First-principles data

formula  case  method  remark  length of the new O-Al bond in the product [Å]
AlN(0001) with 3 F per 4 outermost Al atoms  ligand transfer F* + Hacac → acac* + HF, which hands acac to a top Al atom (originally bonded to 3 N and 3 F), lateral cell area of 1.33 nm²  r2SCAN+rVV10  other bonds change too; the polar slab has an unscreened field; the product has a lower form  1.74